{"compound": "AlGa2Fe5", "space_group": "I4/mmm, #139", "method": "PET-OMat-S (machine-learned potential)", "elastic stiffness constant C11 [GPa]": 210.1, "elastic stiffness constant C12 [GPa]": -36.18, "elastic stiffness constant C13 [GPa]": 106.8, "elastic stiffness constant C33 [GPa]": 181.5, "elastic stiffness constant C44 [GPa]": 93.11}
{"compound": "BiInAu4", "space_group": "Cmcm, #63", "system": "point defect Pb_In, 25% Pb", "method": "HISS", "remark": "doubtful", "DOS within ~0.4 eV of EF [states/eV per atom]": 0.259}
{"compound": "CoMnGe", "space_group": "P63/mmc, #194", "system": "point defect Bi_Co, 1 in 12", "method": "r²SCAN", "DOS within ~0.4 eV of EF [states/eV per atom]": 0.420, "spin polarization around the Fermi energy [%]": 3.83, "net spin magnetisation per cell [Bohr magnetons]": 51.11, "maximum atom-resolved spin moment [Bohr magnetons]": 3.774}
{"compound": "Al4Ga2AsSb5", "space_group": "C2, #5", "method": "r2SCAN+D3(BJ)-ATM", "theoretical largest spacing between adjacent energy levels near the Fermi level [eV]": 1.049, "theoretical occupied-unoccupied gap [eV]": 1.049}
{"compound": "TaHfGe", "space_group": "I4/mmm, #139", "method": "v2-sregTM", "DOS within ~0.4 eV of EF [states/eV per atom]": 0.452}
{"compound": "Zr3Fe", "space_group": "P4/mmm", "method": "PBEsol", "lattice parameter a [Å]": 3.188, "c lattice constant [Å]": 7.336, "crystal density [g/cm^3]": 7.337, "average distance from each atom to its closest neighbor [Å]": 2.821, "minimum nearest-neighbour distance [Å]": 2.726}
{"compound": "CoBa2N2(001) surface", "space_group": "I4/mmm, #139", "system": "12.7 Å film", "method": "LDA", "electron work function [eV]": 1.64}
{"compound": "W2VSi6", "space_group": "I4/mmm, #139", "system": "point defect Nb_V, 1 in 4", "method": "r²SCAN", "substitution energy E_sub [eV]": 0.08}
{"compound": "AgKCsSb", "space_group": "Ama2, #40", "method": "r2SCAN+D3(BJ)", "mean atomic volume [Å^3/atom]": 37.6}
{"compound": "Sr2CoNbO6", "space_group": "Fm-3m", "system": "neutral O interstitial, 40-atom cell", "method": "OFR2", "theoretical largest spacing between adjacent energy levels near the Fermi level [eV]": 0.889, "theoretical occupied-unoccupied gap [eV]": 0.889}
{"compound": "Te2As2S", "space_group": "P-1", "method": "r2SCAN+D3(BJ)", "mean atomic volume [Å^3/atom]": 28.2}
{"compound": "TiRuO3", "space_group": "P21/m", "system": "(100) surface, 10.4 Å film", "method": "SOGGA", "electron affinity (EA) [eV]": 5.25}